Simulation summary

PuO2(IO3)2 (P2_1/c) was studied in HSE06, where its calculated band gap Eg equals 3.08 eV.